Crystal & Symmetry & System & Functional & Remark & Result \\
\hline
SiH3SiH2 adsorbed on Ir(111) precovered with 7.8 Cl per nm² & - & 1.03 nm² cell & optB88-vdW//rev-vdW-DF2 & the same calculation in rev-vdW-DF2 missed its lab check on clean surfaces; a bond is so stretched that an adsorbate may be little more than its pieces; the search may have missed a lower arrangement of the layer & energy of formation from SiH₄(g) and H₂(g) -1.97 eV \\
Al-adatom-stabilized clean AlN(0001̄)-(2×2) surface & - & reaction B(C2H5)3(g) → B(C2H5)2* + C2H5* (dissociative adsorption; B(C2H5)2 goes to the N rest atom and C2H5 to the Al adatom) at an adatom and the nearest rest atom (bare Al and bare N), 1.00 nm² cell & transition-state theory on r2SCAN+rVV10 & this method missed its lab check on barriers & log10 k (s⁻¹) for barrier crossing from the adsorbed state, 1100 °C 11.6; log10 k (s⁻¹) for barrier crossing from the adsorbed state, 1350 °C 11.9; log10 k (s⁻¹) for barrier crossing from the adsorbed state, 1600 °C 12.1 \\
OsAl intermetallic & Pm3̄m, #221 & neutral missing Os atom & RPBE on r2SCAN geometries & not checked against measurements & E_f (bulk Os reference) 1.25 eV \\
Ru (ruthenium metal) & P6₃/mmc, #194 & Sb diffusion by exchange with a vacancy, on Ru's site, paired with a vacancy of Ru & r²SCAN & not checked against measurements & in-plane migration barrier, (001) plane 2.52 eV; Em (3D), upper bound 2.54 eV; E_saddle,max (solute hops) − E_min (solute–vacancy pair) 0.91 eV; binding energy of the solute–vacancy pair (positive values mean binding) 0.69 eV \\
amorphous In-Ga-Zn-O (In:Ga:Zn = 3:2:1) & - & O atom (of a hydroxyl; neighbours In at 2.12 Å (which has 6 O), In at 2.26 Å (6 O); H at 0.976 Å; 0.98 Å from the defect) at interstitial H (charge +1; as a hydroxyl; nearest metals Ga at 2.5 Å, In at 2.6 Å, In at 2.7 Å, In at 2.8 Å and In at 2.8 Å) & LAK ΔSCF on r2SCAN geometries & a learned potential made the glass; without the cell's charged background, about 0.2 eV higher per unit of positive charge & O 1s BE shift vs. mean O BE of the defect-free film 1.25 eV \\
Si at the bcc W Σ13 (431)[1̄11] symmetric tilt boundary & - & substituting on the most compressed W site, one solute atom per 1.02 nm² & r²SCAN & this method missed its lab check & solute binding energy relative to a substitutional site in bulk W, negative if bound -0.18 eV \\
ferroelectric orthorhombic hafnium dioxide & - & H–O defect pair (Hᵢ–Oᵢ), charge -3, C1 symmetry, local vibrational mode: the highest of 4 & r²SCAN & - & harmonic vibrational frequency 1696 cm⁻¹; harmonic mode frequency ω (96-site supercell, Brillouin zone sampled at one point) 1690 cm⁻¹; harmonic frequency with the defect's H replaced by D 1210 cm⁻¹ \\
hydroxylated α-cristobalite SiO₂(101) (single silanols, 4.9 OH/nm²) & - & reaction Zr-O-H* + SiMe3(NMe2) → Zr-O-SiMe3* + HNMe2 (next cycle's ligand exchange; following O-H* + ZrCl4 → O-ZrCl3* + HCl and then O-ZrCl3* + H2O → O-ZrCl2(OH)* + HCl and then O-ZrCl2(OH)* + H2O → O-ZrCl(OH)2* + HCl and then O-ZrCl(OH)2* + H2O → O-Zr(OH)3* + HCl; the grafted Zr is bonded to one O and one OH of the surface), 1.63 nm² cell & r2SCAN+rVV10 & - & net change over the step in the simulation cell's out-of-plane dipole (positive outwards, initial surface to final surface, any gas-phase product removed) -0.07 e Å \\